The (001) surface of BaAg4Sb2 (P42/mnm) (11.2 Å film) was studied in r2SCAN, where its density of states within about 0.2 eV of the Fermi energy equals 0.226 states/eV per atom.

Within optB88-vdW, Nb3RuTa2(010) (Cmmm) (t_film = 20.4 Å) is found to have a density of states within about 0.2 eV of the Fermi energy of 0.800 states/eV per atom.

Within r2SCAN, Nb2O8TaV(010) (Imm2) (t_film = 10.2 Å) (remark: not the ground state) is found to have a density of states within about 0.2 eV of the Fermi energy of 0.183 states/eV per atom, a spin polarisation near the Fermi level of -13.70 % and a maximum spin magnetic moment on a single atom of 2.113 μB.

Within HISS, CSiTi3(001) (Pnma) (t_film = 5.9 Å) is found to have a density of states within about 0.2 eV of the Fermi energy of 0.614 states/eV per atom.

Ag4BaPd2 (I4/mmm) was studied in r²SCAN+SOC, where its density of states within about 0.2 eV of the Fermi energy equals 0.310 states/eV per atom.

CoSi3Zr (Cmmm) was studied in PBEsol+SOC, where its density of states within about 0.2 eV of the Fermi energy equals 0.315 states/eV per atom.

The (100) surface of NiTi (P21/m) (5.6 Å film) was studied in PBEsol, where its density of states within about 0.2 eV of the Fermi energy equals 1.135 states/eV per atom.

A (100)-oriented slab of Ag3Au8 (roughly 13 Å in thickness, corresponding to a {510} face of the cubic parent) was studied in PBEsol, where its density of states within about 0.2 eV of the Fermi energy equals 0.275 states/eV per atom.

Within HSE12, Au3Bi3In4 (P3m1) (remark: doubtful) is found to have a density of states within about 0.2 eV of the Fermi energy of 0.320 states/eV per atom.

GeTe2Y3(100) (Immm) (t_film = 8.4 Å) was studied in HSE06, where its density of states within about 0.2 eV of the Fermi energy equals 0.447 states/eV per atom.

Within PBEsol, the (010) surface of Hf2Se3 (C2/c) (22.3 Å film) is found to have a density of states within about 0.2 eV of the Fermi energy of 0.472 states/eV per atom.

Within SCAN+rVV10, a (100)-oriented slab of Al7Ca3Mg2 (approximately 14 Å thick, indexed in the ordered unit cell, with Cd on the outermost Al sites) (remark: doubtful: a label or description may not fit the structure that was computed) is found to have a density of states within about 0.2 eV of the Fermi energy of 0.449 states/eV per atom.